Computed values

When a Ga2AsSb channel with an a-Si0.8Zr0.2O2 dielectric is calculated with DFT-r2SCAN (remark: a learned potential made the glass; this method failed its lab check), the dielectric film density is 2.627 g/cc and the insulator's high-frequency relative permittivity ε_∞ is 2.398.
We ran r²SCAN+rVV10 with HSE06 band edges on rhombohedral SrNiF6 (11-20) covered by monoclinic Ga2O3 (100) and found that its valence band offset (Ga2O3 relative to SrNiF6) is 2.32 eV and its conduction band offset (Ga2O3 relative to SrNiF6) is 2.66 eV.
We ran r²SCAN+rVV10 with HSE06 band edges on a Ta (110)/MgTiO3 (0001) stack and found that its electron barrier height is 0.48 eV.
We ran r²SCAN+rVV10 with HSE06 band edges on cubic CdSe (100) covered by tetragonal ZnSnSb2 (100), fit 3 (remark: not checked against measurements) and found that its valence band offset (ZnSnSb2 relative to CdSe) is 1.72 eV and its conduction band offset (ZnSnSb2 relative to CdSe) is 0.69 eV.
When the MgB2/Ge (100) interface is calculated with DFT-r2SCAN, the interface energy is 0.76 J m⁻².
When the TiPt3/Si (111) interface is calculated with r²SCAN with HSE06 band edges (remark: this method failed its lab check), the electron barrier height is 0.84 eV and the hole barrier height is 0.28 eV.
When P4/nmm BaHfN2(001) on Fm-3m Mg2Sn(111) is calculated with r²SCAN+rVV10, the interfacial work of separation is 1.07 J m⁻², the shortest nearest-neighbor distance across the interface is 2.01 Å and the interface dipole is -2.66 eV.
We ran DFT-r2SCAN on PdIn on GaAs(110) and found that its interface energy is 0.91 J m⁻².
When Pnna BiNbO4(010) on Pnma NdBO3(011) is calculated with r²SCAN+rVV10, the interfacial work of separation is 1.72 J m⁻², the shortest nearest-neighbor distance across the interface is 2.39 Å and the interface dipole is 0.62 eV.
When the Ir/GaP (110) interface is calculated with r²SCAN with HSE06 band edges (remark: this method failed a lab check: a barrier's change between two contacts on one III–V crystal; this method failed a lab check: a barrier's change between two nitrides or other such compounds on Si or Ge), the electron barrier height is 1.24 eV and the hole barrier height is 1.00 eV.
We ran r²SCAN with HSE06 band edges on a Hf3Al electrode on a-Al2O3 (remark: a learned potential made the glass; doubtful) and found that its hole barrier height is 4.717 eV.
We ran DFT-r2SCAN on a crystalline NiW electrode on a-HfSiO4, with 7 O/nm² at the interface (remark: a learned potential made the glass) and found that its vacuum work function of the separated metal slab is 5.404 eV and its work of separation with slabs frozen at the interface geometry is 1.174 J m⁻².
When Mo0.75W0.25Se2 on MoTe2 is calculated with HSE06 with r²SCAN's spin-orbit shift, the calculated energy gap of MoTe2 is 1.367 eV and the calculated energy gap of Mo0.75W0.25Se2 is 1.776 eV.
We ran r²SCAN+rVV10 on tetragonal MgGeAs2 (001) on an orthorhombic LaYO3 (100) substrate and found that its interfacial work of separation is 1.34 J m⁻², its shortest nearest-neighbor distance across the interface is 1.95 Å and its interface dipole is 1.71 eV.
When amorphous Ge0.8Sc0.2O1.9 on GaN is calculated with r²SCAN with hybrid band edges (remark: a learned potential made the glass), the hole injection barrier is 2.045 eV.
When SrZrO3/Ba0.5Sr0.5ZrO3 on SrZrO3(001) is calculated with a dielectric-dependent hybrid with spin–orbit coupling, the valence band offset (SrZrO3 relative to Ba0.5Sr0.5ZrO3) is -0.059 eV, the calculated energy gap of SrZrO3 is 5.925 eV and the calculated energy gap of Ba0.5Sr0.5ZrO3 is 5.488 eV.
We ran r²SCAN+rVV10 on P6/mmm SrPd5(0001) on Fm-3m HoS(100) and found that its interfacial work of separation is 2.82 J m⁻², its shortest nearest-neighbor distance across the interface is 2.56 Å and its contact potential difference Φ(SrPd5) − Φ(HoS) is 2.69 eV.
When rhombohedral PtCoO2 (0001) on an orthorhombic SrCaSn (001) substrate is calculated with r²SCAN+rVV10 (remark: this method failed a lab check: work of separation), the interfacial work of separation is 4.15 J m⁻².
We ran r²SCAN+rVV10 on a Fe (110)/LaAlO3 (10−14) stack (remark: this method failed a lab check: a work of adhesion's change between two substrates) and found that its interfacial work of separation is 1.77 J m⁻², its adhesion energy W_ad (capped at twice the metal's surface energy) is 1.77 J m⁻² and its wetting angle is 112 deg.
We ran r²SCAN+rVV10 with HSE06 band edges on cubic Ni3Si (100) on top of rhombohedral LiNbO3 (11-20) (remark: this method failed a lab check: a barrier's change between two metals on one substrate) and found that its electron barrier height is 1.33 eV and its hole barrier height is 3.70 eV.
We ran DFT-r2SCAN on crystalline Cu3Ni on amorphous Al2O3 with 4.5 O/nm² between them (remark: a learned potential made the glass) and found that its vacuum work function of the separated metal slab is 6.141 eV and its work of separation with slabs frozen at the interface geometry is 2.083 J m⁻².
When the Nb3Pt/H-terminated diamond (100) interface is calculated with DFT-r2SCAN, the interface energy is 2.50 J m⁻².
We ran r²SCAN+rVV10 with HSE06 band edges on orthorhombic P (010) covered by hexagonal MoSe2 (0001) and found that its valence band offset (MoSe2 relative to P) is -0.86 eV and its conduction band offset (MoSe2 relative to P) is 0.15 eV.
We ran r²SCAN+rVV10 on monoclinic Y2MoO6 (100) on a tetragonal SrTiN2 (001) substrate and found that its interfacial work of separation is 1.10 J m⁻², its shortest nearest-neighbor distance across the interface is 2.54 Å and its interface dipole is 1.40 eV.